Computed values

With HSE06, we obtain for a (110)-oriented surface of InNiGe in F-43m (slab thickness = 10.4 Å) a calculated band gap of 0.0 eV.